Computed values

Compound; Case; Functional; d_avg(Al–host) for the Al adatom's bonds [Å]; Average Al–substrate bond length for Al incorporated in the top layer [Å]
clean GaP(110); reaction Al (adatom) + Ga (top layer) → Al (top layer) + Ga (adatom) (incorporation of an adatom), 1.25 nm² cell; r2SCAN+rVV10; 2.62; 2.33